DFT results

crystal, symmetry, case, method, result
kesterite SnZnAg₂Te₄, -, "temperature: 900, bands: hse06, carriers: holes, doping: 19", "AMSET without the carriers' screening of phonons (r²SCAN's bands fitted to HSE06's, with spin-orbit coupling)", hole POP scattering rate at 900 K (undoped crystal) 62.6 per ps; AMSET-predicted Seebeck coefficient α at n_h = 10¹⁹ cm⁻³ and T = 900 K 402 μV/K
ZnAg₂GeTe₄, I-4, "temperature: 900, bands: hse06, carriers: holes, doping: 19", "AMSET without the carriers' screening of phonons (r²SCAN's bands fitted to HSE06's, with spin-orbit coupling)", hole POP scattering rate at 900 K (undoped crystal) 54.9 per ps; AMSET-predicted Seebeck coefficient α at n_h = 10¹⁹ cm⁻³ and T = 900 K 392 μV/K
BiGeTe₃, R-3, "temperature: 900, carriers: holes, doping: 19", r2SCAN, hole POP scattering rate at 900 K (undoped crystal) 160.1 per ps; valence-band deformation potential 3.0 eV; AMSET input high-frequency relative permittivity 14.9
Si₄TeS₂, Pmn2₁, "temperature: 900, bands: hse06, carriers: holes, doping: 19", "AMSET without the carriers' screening of phonons (r²SCAN's bands fitted to HSE06's, with spin-orbit coupling)", hole POP scattering rate at 900 K (undoped crystal) 113.9 per ps; AMSET-predicted Seebeck coefficient α at n_h = 10¹⁹ cm⁻³ and T = 900 K 469 μV/K
Ga₂Se₃, C2/m, "temperature: 900, bands: hse06, carriers: holes, doping: 19", "AMSET without the carriers' screening of phonons (r²SCAN's bands fitted to HSE06's, with spin-orbit coupling)", hole POP scattering rate at 900 K (undoped crystal) 333.3 per ps; AMSET-predicted Seebeck coefficient α at n_h = 10¹⁹ cm⁻³ and T = 900 K 504 μV/K
NaAlSn4Ge, P1, "temperature: 900, bands: hse06, carriers: holes, doping: 19", "AMSET without the carriers' screening of phonons (r²SCAN's bands fitted to HSE06's, with spin-orbit coupling)", hole POP scattering rate at 900 K (undoped crystal) 43.2 per ps; AMSET-predicted Seebeck coefficient α at n_h = 10¹⁹ cm⁻³ and T = 900 K 457 μV/K